With TASK on r²SCAN+rVV10 geometries, we obtain for a short-circuited metal-ferroelectric-metal capacitor with (001)-oriented Pca21 Hf0.5Zr0.5O2 and RuAl(110) electrodes (8 cation planes thick, ordered alloy, CsCl-type RuAl strained to the film, abrupt single-domain model, polarization referenced to cubic fluorite, 1/2 O added per outermost cation at the top interface, P pointing away from the top interface) (remark: not checked against measurements) an electric field across the film thickness (negative when opposing the polarisation) of 0.1 MV/cm.